At the DFT (PBEsol) level, hexagonal Ni2GeSb in P-6m2, #187 shows a ρλ figure of merit for c-axis transport of 11.76 10⁻¹⁶ Ω m².
According to r2SCAN meta-GGA, tetragonal TiWCu in P4/nmm, #129 has a ρλ figure of merit for c-axis transport of 18.97 10⁻¹⁶ Ω m².
At the r2SCAN meta-GGA level, tetragonal Hf2Au3Zn in P4mm, #99 shows a ρλ figure of merit for c-axis transport of 17.99 10⁻¹⁶ Ω m².
At the DFT (PBEsol) level, trigonal BaSrPd2P2 in P-3m1, #164 (remark: doubtful: two programs disagree under PBEsol) shows a ρλ figure of merit for c-axis transport of 79.44 10⁻¹⁶ Ω m².
At the DFT (PBEsol) level, tetragonal BaPt2In2 in I4/mmm, #139 shows a ρλ figure of merit for c-axis transport of 17.86 10⁻¹⁶ Ω m².
At the r2SCAN meta-GGA level, tetragonal MoAl2Cu in P4/mmm, #123 shows a ρλ figure of merit for c-axis transport of 8.237 10⁻¹⁶ Ω m².
At the r2SCAN meta-GGA level, tetragonal LaIr2Zn2B in P4/mmm, #123 shows a ρλ figure of merit for c-axis transport of 30.12 10⁻¹⁶ Ω m².
At the r2SCAN meta-GGA level, hexagonal Ba2Ir in P63mc, #186 shows a ρλ figure of merit for c-axis transport of 24.55 10⁻¹⁶ Ω m².
According to r2SCAN meta-GGA, tetragonal Nb2IrCu in P4/mmm, #123 has a ρλ figure of merit for c-axis transport of 10.13 10⁻¹⁶ Ω m².
According to DFT (PBEsol), hexagonal RbAu5 in P6/mmm, #191 has a ρλ figure of merit for c-axis transport of 14.68 10⁻¹⁶ Ω m².
According to DFT (PBEsol), tetragonal BaCuGaGe2 in I-4m2, #119 has a ρλ figure of merit for c-axis transport of 39.97 10⁻¹⁶ Ω m².
According to DFT (PBEsol), tetragonal SrAu2MgSn in I-4m2, #119 (on the lattice of SrAu2ZnSn) has a ρλ figure of merit for c-axis transport of 14.81 10⁻¹⁶ Ω m².